{"compound": "ZB InP", "system": "C incorporated on the In sublattice (CIn), Δμi = 0 for all elements, relative to the elemental phases", "method": "rev-vdW-DF2 with HSE06 band edges", "remark": "not checked against measurements", "formation energy with the Fermi level at midgap [eV]": 3.95, "lowest-formation-energy charge state at midgap [e]": 1}
{"compound": "clean (110) facet of Mo", "system": "reaction butanal → C4H7O* + H* (by C-H scission), at a gas pressure of 10 Pa, in a 1.12 nm² simulation cell", "method": "transition-state theory on optB88-vdW//r2SCAN+rVV10", "remark": "r2SCAN+rVV10 missed its lab check on sticking probabilities", "Arrhenius activation energy at 250 °C, relative to the adsorbed state [eV]": 0.20, "log10 of the first-order rate constant for reaction of the adsorbed species, in s⁻¹, at 250 °C": 11.2, "log10 of the rate constant of the reverse reaction in s⁻¹ at 250 °C": 8.0, "decadic logarithm of the reaction probability per incident molecule at 250 °C": 0.0}
{"compound": "H3O⁺-assisted cleavage of the Si–O bond by HF in water for the Si(OSiH3)2(OH)-OH cluster model of SiO2", "system": "3 more waters included explicitly, 1 mol dm⁻³ etchant with its components already associated, proceeds associatively", "method": "ωB97M-V/SMD//B3LYP-D4", "remark": "this method missed its lab check", "relative Gibbs energy of transition state 5 (Si–O scission, 25 °C, separated reactants = 0) [kJ/mol]": 29.1, "relative Gibbs energy of the post-reaction complex (25 °C, separated reactants as zero) [kJ/mol]": -0.7}
{"compound": "an isolated pair of neutral Ca and Hg atoms", "system": "lowest electronic state found, spin-unrestricted", "method": "scalar-relativistic r2SCAN", "twice the total spin projection (2S_z) at 2.2 Å": 2, "twice the total spin projection (2S_z) at 2.4 Å": 2, "twice the total spin projection (2S_z) at 2.6 Å": 0.00, "twice the total spin projection (2S_z) at 2.8 Å": 0.00, "twice the total spin projection (2S_z) at 3 Å": 0.00, "twice the total spin projection (2S_z) at 3.25 Å": 0.00}
{"compound": "Ti + Ni system (two neutral atoms in free space)", "system": "lowest state found, referenced to the free atoms", "method": "scalar-relativistic LDA", "remark": "not checked against measurements", "interaction energy at a separation of 1.1 Å [eV]": 31.53, "interaction energy at a separation of 1.2 Å [eV]": 16.10, "interaction energy at a separation of 1.3 Å [eV]": 6.925, "interaction energy at a separation of 1.4 Å [eV]": 1.760, "interaction energy at a separation of 1.5 Å [eV]": -1.256, "interaction energy at a separation of 1.6 Å [eV]": -2.964}
{"compound": "β-Si3N4", "space_group": "P63/m", "system": "B on Si's site next to Si on N's site, in its lowest form at each charge", "method": "r2SCAN", "remark": "not checked against measurements", "lowest principal value of the force dipole tensor at defect charge q = +2, Fermi level at the top of the valence band (positive when it dilates the crystal) [eV]": -10.4, "middle eigenvalue of the elastic dipole tensor, charge state +2, EF at the valence band maximum (positive for lattice expansion) [eV]": 7.3, "maximum eigenvalue of the elastic dipole tensor Pij for q = +2 and EF = E_VBM (positive = expansive) [eV]": 24.6}
{"compound": "Si(100)-(2×1), with one F on each dimer atom", "system": "etch step (*Si)2(*SiF)Si• + PF5(g) → (*Si)2(*SiF)SiF + PF4(g) (the dangling bond taking F from PF5), 1.18 nm² cell", "method": "r2SCAN+rVV10", "equilibrium length of the newly formed Si-F bond in the optimized product structure [Å]": 1.60}
{"compound": "layer of atomic F on the Ru(0001) surface", "system": "F coverage of 10.5 atoms/nm²", "method": "rev-vdW-DF2", "remark": "this method missed its lab check on pure metals", "mean adsorption energy per F atom (F taken from gaseous HF minus ½ H2, negative if exothermic) [eV]": -0.29}
{"compound": "benzaldehyde adsorbed on bare W(110)", "system": "coverage 0.88 per nm², intact", "method": "vdW-DF2", "min. d(O–W), adsorbate O to surface W [Å]": 2.03}
{"compound": "α-GaN", "system": "native N interstitial (N_i), ground-state structure at each charge state q", "method": "r2SCAN", "remark": "not checked against measurements", "lowest principal value of the force dipole tensor at defect charge q = 0 (positive when it dilates the crystal) [eV]": 10.2, "intermediate eigenvalue of the elastic dipole tensor in charge state 0 (positive for lattice expansion) [eV]": 11.9, "largest eigenvalue of the defect force-dipole tensor at charge 0 (positive when the defect expands the lattice) [eV]": 22.3}
{"compound": "rutile TiO2 with 2 La for Ti and 2 Cl for O in 8 formula units", "system": "lowest arrangement found, stress-free, space group P1, the ideal rutile cell's axes a ≤ b, single domain at 0 K and fixed strain", "method": "r2SCAN+rVV10 with PBEsol's Born charges and ε∞", "remark": "this method missed its lab check; the rutile cell is probably only metastable; the rutile cell is partly reconstructed; a very soft mode makes the permittivity uncertain along one axis; undoped rutile TiO2 comes out much too soft", "average total (electronic + ionic) dielectric constant": 28.5, "static k-value in the a direction": 31.1, "static dielectric constant along b": 31.1, "c-axis static κ": 23.2}
{"compound": "monoclinic (P21/c) Hf0.5Zr0.5O2 with Si on 6.25% of the cation sites", "system": "clamped to the polar phase's (001) plane at 0% biaxial strain, in its own lowest orientation, one quasi-random Hf15Zr15Si2O64 cell", "method": "LDA", "remark": "not checked against measurements; the monoclinic phase is strongly distorted", "min(apc, bpc, cpc) [Å]": 4.979, "second-longest pseudocubic lattice parameter [Å]": 5.135, "longest pseudocubic lattice parameter [Å]": 5.227}